According to HSE06 ΔSCF on r2SCAN+rVV10 geometries, a surface Al atom (bonded to 5 O, and to O of the adsorbate; 2.0 Å below the adsorbate-free surface's top heavy atom) beside intact adsorbed MeOH on amorphous Al2O3 with 7.2 OH per nm² (coverage 0.90 per nm²) (remark: one small patch, and a learned potential made the glass; the surface is metastable, as it has a lower form) has an Al 2p3/2 core-level shift with respect to the substrate line of 0.77 eV.
According to DFT-PBEsol, a 5-atom W cluster on TiN(111) capped by 1 ML O occupying the N sites of the following layer (lowest form found, unreacted with the surface) (remark: the same calculation in r2SCAN+rVV10 missed its lab check; rests on an intact structure that is metastable against reacting with the surface; an idealized termination) has an E_3 + E_2 − E_N (adsorbed clusters, N the total number of atoms) of 3.92 eV.
At the DFT-r2SCAN level, an O atom (bonded to 1 In and 3 Zn; 2.53 Å from the defect) at an O vacancy holding two H (charge 0; as two H on metals; the missing O was bonded to 4 In; nearest metals In at 2.1 Å, In at 2.2 Å, In at 2.2 Å, In at 2.3 Å and Zn at 3.5 Å) in amorphous In-Zn-O with In:Zn = 1:1 (remark: such values missed their lab check; a learned potential made the glass; the sign means little, as η is near 1) shows an oxygen-17 quadrupolar coupling C_Q of 2.90 MHz and a quadrupolar asymmetry of 0.95.
According to harmonic transition-state theory on optB88-vdW//rev-vdW-DF2, the reaction Al(CH3CH(CH2)CH3)I* → Al(CH3CH(CH2)CH3)* + I* on Al-terminated γ-TiAl(110) (remark: the same calculation in rev-vdW-DF2 missed its lab check on barriers) has a 200 °C forward rate constant, log10(k/s⁻¹) of 11.9, a 300 °C forward rate constant, log10(k/s⁻¹) of 12.0, a 400 °C forward rate constant, log10(k/s⁻¹) of 12.0 and a 300 °C reverse rate constant per site at unit coverages, log10(k/s⁻¹) of 12.0.
According to HSE06 on r2SCAN+rVV10 geometries, a free-standing HfO2 slab (parent phase: polar orthorhombic Pca21, orientation: (111), cation layers: 2) (polar axis c, 1×2 cell, with 1 × (O²⁻ added on the positive face and O²⁻ taken off on the negative face) per 90 Å² cell, faces named by its polarization as cut) (remark: not checked against measurements; the film left that phase as it relaxed, and what it became depends on the search; the k-mesh can miss a band edge) has an ionization energy at the positive polar face of 7.47 eV, an IE of the P⁻ face of 7.97 eV, an electron affinity χ of the positively poled surface of 2.02 eV, an electron affinity of the negative polar surface of 2.52 eV and a theoretical bandgap (counting any surface states) of 5.45 eV.
According to r2SCAN with HSE06 band edges, Li on Si's site in alpha-Si3N4 (space group P31c) (on the 6c site with 4 N neighbours at a mean 1.74 Å) (remark: the host's gap may be too narrow) has a (0/-1) defect level above the top of the valence band of 1.15 eV and a (0/-1) defect level below the bottom of the conduction band of 4.98 eV.
At the DFT-r2SCAN level, an O atom (neighbours Ga at 1.92 Å (which has 5 O), In at 2.05 Å (5 O), In at 2.16 Å (6 O); 2.69 Å from the defect) at interstitial H (charge -1; as H on metal; nearest metals Zn at 1.5 Å, Ga at 2.1 Å, In at 2.6 Å, In at 3.2 Å and Ga at 3.5 Å) in amorphous indium gallium zinc oxide with an atomic ratio of In:Ga:Zn = 2:1:1 (remark: such values missed their lab check; a learned potential made the glass; usually not the lowest form at this charge) shows an oxygen-17 quadrupolar coupling C_Q of 4.94 MHz and a quadrupolar asymmetry of 0.20.
At the DFT-r2SCAN level, a Zn atom (bonded to 4 O at 1.91 to 2.09 Å) in reduced-density amorphous InGaZnO4 (ρ = 5.24 g cm⁻³) (defect-free, quenched sample 1) (remark: such values missed their lab check; a learned potential made the glass) shows a C_Q(⁶⁷Zn) of -16.7 MHz and a quadrupolar asymmetry of 0.86.